Simulation summary

HfOI2 (R3m, #160), P = 1.5 GPa; r²SCAN+D3(BJ); computed energy gap 1.36 eV
Ag7Ge (Fm-3m, #225); OFR2; average volume per atom 16.8 Å3/atom
β-Zn2P2O7 (C2/m); r2SCAN; computed smallest direct gap 5.146 eV
Ca2Au6In (Fm-3m); vdW-DF3-opt2 (remark: doubtful: it includes the strain energy of another functional's geometry); ΔH_f -0.45 eV/atom
MnFe3Ni12 (P4/mmm, #123), uniaxially strained by -0.5% along [110]; CHGNet 0.3.0 (machine-learned potential); energy relative to the unstrained structure 0.101 meV atom⁻¹; uniaxial stress σ (positive in tension) -0.619 GPa
CaMn2O3 (Cmmm, #65); BEEF-vdW; magnetic moment per atom 1.20 Bohr magnetons per atom
Rb2LaBiS4 (P2/m), at 2 GPa; MS2; computed smallest direct gap 2.473 eV
NbSn2S6 (P-31m, #162); r²SCAN+rVV10; ΔH_f -0.74 eV/atom